Pd5AuCu4 (Amm2, #38) was studied in r2SCAN+D3(BJ) (remark: doubtful: the cell and its end members may not have kept one structure), where its energy of mixing ΔE_mix (reference states: Au3Cu2 and Pd3Cu2, both in space group I4/mmm) equals -33.48 meV/atom.